Calculated properties

PBE predicts that TiN-gated GaN with a 10-monolayer nitride barrier (layer sequence 9×Al, 1×Ga) and In in channel monolayer 4 at strain ε = −2.2% (remark: planes in order from the GaN) has a sheet concentration N_s of 23.5 10¹²/cm², a ⟨Φ_B⟩ of 1.89 eV, a minimum nitride-plane buckling of 0.61 Å, a 2DEG depth z_2DEG of 8.14 Å and an energy difference between subbands of 1.17 eV. PBE gives TiC on nitride planes Al·Al·Al·Al·Al·Al·Al·Al·Al·Al on GaN at +0% strain, In in channel plane 4 (remark: planes in order from the GaN) a sheet concentration N_s of 10.3 10¹²/cm², a ⟨Φ_B⟩ of 2.24 eV, a minimum nitride-plane buckling of 0.58 Å, a 2DEG depth z_2DEG of 8.06 Å and an energy difference between subbands of 0.979 eV. LDA predicts that HfN on GaN with an interlayer of 11 aluminum nitride planes followed by two gallium nitride planes (strain −1%, indium in plane no. 3 of the channel) (remark: planes in order from the GaN) has a sheet concentration N_s of 39.1 10¹²/cm², a minimum nitride-plane buckling of 0.55 Å, a 2DEG depth z_2DEG of 5.41 Å and an energy difference between subbands of 1.12 eV. PBEsol predicts that Zr on nitride planes Al·Al·Al·Al·Al·Al·Ga on GaN at −1.1% strain, In in channel plane 2 (remark: planes in order from the GaN) has a sheet concentration N_s of 16.3 10¹²/cm², a ⟨Φ_B⟩ of 1.73 eV, a minimum nitride-plane buckling of 0.58 Å, a 2DEG depth z_2DEG of 3.66 Å and an energy difference between subbands of 0.926 eV.